Compound	Case	Functional	Heat of solution of Zn on Nb's site [eV]	Heat of solution of Zn on Nb's site at saturation [eV]	Change of volume by one atom of Zn on Nb's site [Å³]	Binding energy of Zn on Nb's site with a vacancy [eV]
beta-Nb2N	dilute solid solution of zinc	r²SCAN	1.79	2.00	-0.9	0.87